Calculated properties

* MnFeCo6 (Pmm2), ruthenium atom occupying a cobalt lattice site (site 5 of 6), site fraction 1/24: DFT-PBE (remark: doubtful) substitutional energy 0.08 eV
* WMo2S6 (Cm), Fe substituting for Mo (site 2 of 2), 1 in 6: MACE-MPA-0+D3(BJ) (machine-learned potential) substitutional energy 2.28 eV
* Au4In7Sn (P-43m), mercury atom occupying an indium lattice site (site 1 of 3), site fraction 1/14: DFT-PBE (remark: doubtful) substitutional energy 0.38 eV
* ordered Ge0.4Si0.6 (Cm), phosphorus atom occupying a silicon lattice site (site 4 of 6), site fraction 1/18: DFT-PBEsol substitutional energy 0.27 eV
* SnPtS2Se2 (P3m1), nitrogen atom occupying a sulfur lattice site (next to 3 Pt), site fraction 1/8: PET-OMat-S+D3(BJ) (machine-learned potential) substitutional energy 3.57 eV
* β-disilver selenide, sulfur atom occupying a selenium lattice site, site fraction 1/8: LAK (remark: doubtful: it includes the strain energy of another functional's geometry) substitutional energy 0.00 eV
* Li2NbBiO6 (R3), tin atom occupying a bismuth lattice site, site fraction 1/4: MACE-MPA-0 (machine-learned potential) substitutional energy -1.34 eV
* ordered NiGe0.625Si0.375 (Pm), copper atom occupying a germanium lattice site (site 5 of 5), site fraction 1/10: DFT-r2SCAN (remark: doubtful: it includes the strain energy of another functional's geometry) substitutional energy 0.98 eV
* TaSiC2 (P63mc), arsenic atom occupying a carbon lattice site (next to 3 Si and 1 Ta), site fraction 1/16: MACE-MPA-0 (machine-learned potential) substitutional energy 0.32 eV
* ordered SnS1.5Se0.5 (P3m1), phosphorus atom occupying a sulfur lattice site (site 3 of 3), site fraction 1/12: MACE-MPA-0+D3(BJ) (machine-learned potential) substitutional energy 1.79 eV
* NbWSe4 (P-6m2), Sb substituting for W, 1 in 4: PBE+D3(BJ) substitutional energy 3.55 eV
* CdZn2S2Se (Imm2), Br substituting for Se, 1 in 5: revPBE+D3(BJ) (remark: doubtful: it includes the strain energy of another functional's geometry) substitutional energy 0.99 eV
* β-HGaO2 (Pmn21), tin atom occupying a gallium lattice site, site fraction 1/8: DFT-r2SCAN substitutional energy 3.08 eV
* TaMoS4 (P-6m2), gallium atom occupying a molybdenum lattice site, site fraction 1/4: PBE+D3(BJ) substitutional energy 4.39 eV
* Chevrel-phase lanthanum molybdenum sulfide, chlorine atom occupying a sulfur lattice site (4-fold site), site fraction 1/16: PET-OMAD-S (machine-learned potential) substitutional energy 0.54 eV
* MoRu2Al (Fm-3m), silicon atom occupying an aluminum lattice site, site fraction 1/8: DFT-PBE substitutional energy 0.48 eV
* diamond cubic Si (Fd-3m), Bi substituting for Si, 1 in 54: SevenNet-0 (machine-learned potential) substitutional energy 1.00 eV
* GaAlAs2 (Pmn21), Zn substituting for Ga, 1 in 8: DFT-PBE (remark: doubtful) substitutional energy 0.74 eV
* NbSSe (P-6m2), Bi substituting for Nb (next to 6 S), 1 in 8: PET-OMAD-S (machine-learned potential) (remark: doubtful: it includes the strain energy of another functional's geometry) substitutional energy 4.28 eV
* LiAsSe2 (C2/m), Si substituting for As, 1 in 8: PET-OMAD-S (machine-learned potential) substitutional energy -0.10 eV
* MgCuSn (F-43m), Cd substituting for Mg, 1 in 8: DFT-PBEsol substitutional energy 0.59 eV
* Ga4AsN3 (P-43m), lead atom occupying a gallium lattice site, site fraction 1/16: DFT-PBEsol substitutional energy 2.16 eV
* barium metatitanate (Pm-3m), niobium atom occupying a titanium lattice site, site fraction 1/8: PW91 (remark: doubtful: it includes the strain energy of another functional's geometry) substitutional energy 0.94 eV
* Pt3Hg (Pm-3m), Zn substituting for Hg, 1 in 8: MACE-MPA-0 (machine-learned potential) substitutional energy -1.48 eV
* B3N2P (R32), oxygen atom occupying a nitrogen lattice site (site 2 of 2), site fraction 1/12: PBE+D3(BJ) substitutional energy -0.16 eV
* ordered CdSe0.75S0.25 (P-43m), indium atom occupying a cadmium lattice site, site fraction 1/16: DFT-r2SCAN (remark: doubtful) substitutional energy 0.82 eV
* nickel sulphide (P-3m1), chlorine atom occupying a sulfur lattice site, site fraction 1/18: DFT-r2SCAN (remark: doubtful: it includes the strain energy of another functional's geometry) substitutional energy 0.27 eV
* Ba3SrH6N2Se12 (P-6), sulfur atom occupying a selenium lattice site (2-fold site), site fraction 1/12: DFT-r2SCAN substitutional energy -0.26 eV
* WMoSeTe3 (P3m1), arsenic atom occupying a tellurium lattice site (site 2 of 3), site fraction 1/12: SevenNet-0 (machine-learned potential) (remark: doubtful: it includes the strain energy of another functional's geometry) substitutional energy 0.10 eV
* ordered Si0.875Ge0.125 (Cm), phosphorus atom occupying a germanium lattice site, site fraction 1/4: DFT-PBE substitutional energy 0.12 eV
* W2ReO9 (Cmmm), phosphorus atom occupying an oxygen lattice site (site 1 of 4), site fraction 1/18: DFT-PBEsol substitutional energy 4.30 eV
* Li2Pd4ZnSn (R-3m), indium atom occupying a zinc lattice site, site fraction 1/4: PET-OMAD-S (machine-learned potential) substitutional energy -0.15 eV